First-principles data

compound; system; functional; calculated lowest direct bandgap [eV]
Bi2Te2Se; nanosheet, in-plane ε_xx = ε_yy = -0.75%; DFT (PBEsol); 1.229